Calculations on Cu4PdY (R3m, no. 160) with MACE-MPA-0 (machine-learned potential) yield a lowest zone-center optical phonon frequency (negative if imaginary) of 78.01 cm-1.
With EAM (force field), we obtain for Al4AuMg (C2/m, no. 12) a K0 of 84 GPa.
Calculations on MgAt2 (P42/nmc, no. 137) with HLE17 yield a conduction-band effective mass of 0.29 m₀.
Calculations on HfZr3Hg2 (P4mm) with HISS yield a mean atomic volume of 22.2 Å^3/atom.
Calculations on Al8PtNi3 (Pm-3m, no. 221) with BEEF-vdW yield a formation energy per atom of -0.52 eV atom⁻¹.
Calculations on NaIF2 (P63/mmc, no. 194) with DFT (PBEsol) (remark: without LO-TO splitting) yield a maximum zone-center phonon frequency (no LO-TO splitting) of 469 cm-1.
With DFT (PBEsol), we obtain for Fe3VZr2 (R-3m, no. 166) (under an applied pressure of 12 GPa) a mean atomic volume of 13.2 Å^3/atom.
Calculations on Al2BaSe2Te2 (Cccm, no. 66) with r2SCAN meta-GGA yield a mean clamped-ion dielectric constant of 5.300 and a n∞ (orientational average) of 2.302.
Calculations on L1₁-ordered CuPt with optPBE-vdW yield a mean atomic volume of 14.2 Å^3/atom.
With EAM (force field), we obtain for MoNi5 (P-62m) a lowest zone-center optical phonon frequency (negative if imaginary) of 113.0 cm-1.
Calculations on rocksalt MgSe (Fm-3m, no. 225) (+5.4% [110]/[001] shear strain) with r2SCAN meta-GGA yield an average κL at 300 K of 9.365 W/(m K) and an average lattice thermal conductivity of the isotopically pure crystal at 300 K of 9.669 W/(m K).
Calculations on Pt3SnTe8 (C2/m, no. 12) with DFT-LDA yield a mean density of states in a window of roughly ±0.4 eV centred on EF of 0.382 states/eV per atom.
With r2SCAN meta-GGA, we obtain for Hg2Cd3MgSe6 (P3m1, no. 156) (remark: without LO-TO splitting) a maximum zone-center phonon frequency (no LO-TO splitting) of 294 cm-1.
With PET-OMAD-S (machine-learned potential), we obtain for Al2Pd2MgCa (P-3m1, no. 164) (remark: without LO-TO splitting) a maximum zone-center phonon frequency (no LO-TO splitting) of 322 cm-1.
Calculations on MgRbAsBr5Cl (P1, no. 1) with DFT (PBEsol) yield a Voigt–Reuss–Hill shear modulus of 6.20 GPa, an E_VRH of 16.28 GPa, a highest phonon frequency at q = 0 for the cell used in the calculation of 285.5 cm-1, an energy of mixing ΔE_mix (reference states: RbMgAsCl6 and RbMgAsBr6, both in space group P312) of -0.247 meV atom⁻¹, a ν_VRH of 0.314 and a polycrystalline longitudinal sound velocity of 2.587 km/s.
Calculations on BeLi2SiTe4 (I-4, no. 82) (under an applied pressure of 4 GPa) with r2SCAN meta-GGA yield an a-axis lattice constant of 6.095 Å, a c of 10.76 Å, a density of 4.666 g/cm³, an average nearest-neighbor distance of 2.469 Å, a minimum distance from Li to its nearest neighbors of 2.627 Å and a longest Li bond length in the first coordination shell of 2.664 Å.